Simulation summary

Sc3Ni2Al in Fd-3m, #227 | r²SCAN | volume 17 Å³ per atom
Hf2WNi in P4/mmm, #123 | r²SCAN | volume 17 Å³ per atom
La6Pd2Sn in Immm, #71 | r²SCAN | volume 31 Å³ per atom
VW2Ir9 in P4/mmm, #123 | r²SCAN | volume 14 Å³ per atom
Sr2Ca8Mg in C2/m, #12 | r²SCAN | volume 43 Å³ per atom
AgFeBr5 in C2/c, #15 | r²SCAN+U+rVV10 | volume 31 Å³ per atom
SrAuZn2In in I4mm, #107 | r²SCAN | volume 23 Å³ per atom
La4Au9Al13 in P-6m2, #187 | r²SCAN | volume 20 Å³ per atom
Zr3Cu2Zn7 in R-3m, #166 | r²SCAN | volume 16 Å³ per atom
MgHf2Ir3 in P4/mmm | r²SCAN | volume 17 Å³ per atom
Li2RhOsO6 in R3, #146 | r²SCAN | volume 10 Å³ per atom
RaLaCuO2(BO3) in P4bm | r²SCAN+U | volume 13 Å³ per atom
KLiSn2Cl6 in P1, #1 | r²SCAN+rVV10 | volume 29 Å³ per atom
Ba3Pb2ThO9 in P-3m1, #164 | r²SCAN | volume 17 Å³ per atom
C16H13BrN2O4S in P-1 | r²SCAN+rVV10 | volume 10 Å³ per atom
SrMgSn6 in Amm2, #38 | r²SCAN | volume 29 Å³ per atom
FrK3S2 in Pmc21 | r²SCAN+rVV10 | volume 33 Å³ per atom
LiIrSb in P4/nmm, #129 | r²SCAN | volume 18 Å³ per atom
RbBaPuO4 in I4mm | r²SCAN+U | volume 18 Å³ per atom
Sr3RhSb3 in C2/m, #12 | r²SCAN+rVV10 | volume 30 Å³ per atom
Sc2PdZn in P4/mmm, #123 | r²SCAN | volume 18 Å³ per atom
CaAgCuF6 in P-31c, #163 | r²SCAN | volume 14 Å³ per atom
V3WAl in P-1, #2 | r²SCAN | volume 14 Å³ per atom
ScMn4Pd15 in P4/mmm, #123 | r²SCAN | volume 15 Å³ per atom